Computed values

Within r²SCAN, the La-Fe-Ru compound La2FeRu3 (R-3m) is found to have a R(450 nm) of 56 %, a R(550 nm) of 59 %, a R(633 nm) of 65 % and a R(650 nm) of 65 %.
the Ca-Mg-In compound CaMgIn2 (Pnma) was studied in r²SCAN, where its R(450 nm) equals 69 %, its R(550 nm) equals 70 %, its R(633 nm) equals 69 % and its R(650 nm) equals 69 %.
Hf2AsS2 (R-3m) was studied in r2SCAN+rVV10, where its R(450 nm) equals 27 %, its R(550 nm) equals 25 %, its R(633 nm) equals 33 % and its R(650 nm) equals 34 %.
Within r²SCAN, CaNi4Ag (F-43m) is found to have a R(450 nm) of 59 %, a R(550 nm) of 59 %, a R(633 nm) of 59 % and a R(650 nm) of 59 %.